{"compound": "tetragonal Ta₃Al₂", "space_group": "P4/mbm, #127", "system": "(100) face, thickness t = 13.8 Å", "method": "r²SCAN", "mean distance to the nearest neighbour [Å]": 2.600, "distance between the film's outermost nuclei [Å]": 12.63, "shortest distance between two atoms [Å]": 2.483}
{"compound": "Ca4Pt4SiGe3", "space_group": "R3", "method": "LDA", "density of states within about 0.4 eV of the Fermi level [states/eV per atom]": 0.302}